| Formula | Symmetry | Functional | Result |
|---|---|---|---|
| TlSc2P | P63/mmc, #194 | r2SCAN+rVV10 | magnetic moment 0.0 μB per atom |
| GaNi4Fe3 | P4/mmm, #123 | r2SCAN | elastic shear modulus 81 GPa; modulus of elasticity 213 GPa |